Calculated properties

[harmonic transition-state theory on rev-vdW-DF2] the reaction CHCHCHCHCCHCH* → CHCHCCHCCHCH* + H* on Al/Cu-terminated η2-CuAl(001) (axes b < c < a) (remark: this method missed its lab check on barriers): log10 of the forward rate constant in s⁻¹ at 200 °C = 3.9, log10 of the forward rate constant in s⁻¹ at 300 °C = 5.6, log10 of the forward rate constant in s⁻¹ at 400 °C = 6.8, common logarithm of the rate constant of the back reaction in s⁻¹ per site, at 300 °C and unit coverages = 3.7
[HSE06 ΔSCF] amorphous HfO2 on an amorphous InGaZn4O7 substrate, O atom (bonded to 1 Ga at 1.95 Å, 1 Zn at 2.09 Å and 2 Hf at 2.24 to 2.27 Å; 2.8 Å from the defect's centre; 0.3 Å into the amorphous HfO2 from the interface) at a Zn vacancy with added H (charge +2; spin moment 1 μB; 2.5 Å into the amorphous InGaZn4O7 from the interface) in a stack (remark: atoms' shifts narrowly missed their lab check; one small model of the interface; the mean of any spin-split line; includes a wider rearrangement of the stack; atoms move off their sites; the passivant doesn't stay bonded at the defect): O 1s core-electron binding energy shift (ΔCEBE), zeroed at the interior average of the amorphous HfO2 film without the defect = 0.60 eV
[harmonic transition-state theory on rev-vdW-DF2] reaction Si3H8* + Br* → SiH3SiH2SiH2* + HBr* on Si/Ti-terminated C54-TiSi2(131) (axes a < b < c) (remark: this method missed its lab check on barriers; the saddle has no imaginary mode on a rigid slab; close to its periodic image, so may depend on the cell's size): log10 of the forward rate coefficient in s⁻¹ per surface site at 200 °C, for unit coverages of the reactants = -9.2, log10 of the forward rate coefficient in s⁻¹ per surface site at 300 °C, for unit coverages of the reactants = -5.3, log10 of the forward rate coefficient in s⁻¹ per surface site at 400 °C, for unit coverages of the reactants = -2.6
[RPBE ΔSCF on r²SCAN+rVV10 geometries] clean Pt(111) surface, surface Pt atom (bonded to 9 Pt, and to O of the adsorbate; 0.1 Å above the adsorbate-free surface's top heavy atom; one of 3 alike) beside reacted N2O (split into N2 (on Pt) and O (on Pt)), at a coverage of 0.94/nm² (remark: other products may be lower): Pt 4f7/2 BE (vs. E_F, one-point calibration to experiment) = 71.15 eV, ΔE_B(Pt 4f7/2) relative to the substrate line = 0.09 eV
[r²SCAN ΔSCF on r²SCAN+rVV10 geometries] OH-terminated m-HfO2(-111) (terminal OH: 2.3 nm⁻², bridging OH: 2.3 nm⁻²), Cl atom (in Cl3Ge; bonded to Ge) of reacted GeCl4 (split into Cl3Ge (on Hf and O) and Cl (on Hf)), at a coverage of 0.76/nm² (remark: not checked against measurements; other products may be lower): Cl 2p3/2 BE shift (reference: Cl attached to Ge in GeCl4 vapor) = -2.86 eV, initial-state contribution to the Cl 2p3/2 core-level shift relative to Cl bonded to Ge in gas-phase GeCl4 = -1.61 eV, final-state term of ΔBE(Cl 2p3/2) vs. gas-phase GeCl4 (reference Cl bonded to Ge) = -1.25 eV
[ωB97M-V//ωB97X-D3(BJ)] reactant complex of the gas-phase protolysis Cu(dmap)2 + H2O2 → Cu(dmap)(OOH) + Hdmap, doublet; Hdmap: 1-dimethylamino-2-propanol, dmap: 1-dimethylamino-2-propoxide (remark: not checked against measurements): relative enthalpy at 298 K (vs. separated reactants) = -64.8 kJ/mol
[r²SCAN+rVV10] bare bixbyite Y2O3(111), reaction YCl3(N2H4)2* + 3 H* (on O) → Y vacancy holding 3 H + YCl3(N2H4)2(g) at a top Y atom (originally bonded to 5 O), 1.94 nm² cell (remark: not checked against measurements; a state may be metastable): E_des(etch product) = 6.31 eV
[binary-encounter-Bethe (BEB) theory on Hartree-Fock orbitals with an ωB97M-V threshold] gaseous PCl3, name: phosphorus trichloride (remark: this method missed its lab check): maximum total electron-impact ionization cross section = 12.0 Å²
[HSE06 on r²SCAN geometries] mixed NH2/NH3-terminated AlN(0001), 3:1 NH2:NH3 over the top Al atoms, recoil ejection of Al(NH2) from the surface, Al(NH2) recoiling as a unit along the outward normal, bound to the surface by 3 Al–N bonds, its Al initially 2.42 Å below the uppermost atom, 1.00 nm² supercell at 0 K (remark: not checked against measurements): energy to remove a neutral Al(NH2) fragment to infinity without any relaxation = 9.56 eV
[r²SCAN+rVV10] Si(110) covered with hydrogen except at the reacting site, band of the symmetric stretch of H bonded to B and Ge (one mode per cell) at the reacting site after the step B2H6(g) → BH3* + BH3(g) (at two bonded surface atoms (bare Ge and bare Ge)), 1.3 nm² per periodic cell (remark: the product may have lower forms): harmonic vibrational frequency = 1562 cm⁻¹, harmonic wavenumber ν̃ of the deuterated analogue (D instead of H) = 1129 cm⁻¹
[r²SCAN] amorphous oxide with a metal composition of In:Ga:Zn = 3:1:1, O atom (bonded to 3 In and 1 Ga; 2.77 Å from the defect) at an O vacancy holding two H (charge +2; as one H on metal and a hydroxyl; the missing O was bonded to 4 In; nearest metals In at 2.1 Å, In at 2.5 Å, In at 2.6 Å, In at 3.1 Å and In at 3.7 Å) (remark: such values missed their lab check; a learned potential made the glass): ¹⁷O quadrupole coupling constant (C_Q) = -2.74 MHz, quadrupole asymmetry parameter η = 0.84
[rev-vdW-DF2] subsurface interstitial O in stepped Rh(211), least strongly bound atom of the O adlayer (5.6 nm⁻², 4 per cell), lowest-energy site at a depth of up to 2.15 Å, other adatoms remaining on the surface: lowest of the three vibrational frequencies of O (host atoms fixed) = 494 cm⁻¹, O local vibrational mode (LVM) frequency, middle of three, host frozen = 534 cm⁻¹, highest of the three vibrational frequencies of O (host atoms fixed) = 588 cm⁻¹